Calculated properties

triclinic Ag3Ga2FeSeS5 in P1 | PET-OMat-S (machine-learned potential) | ΔEf: -0.39 eV per atom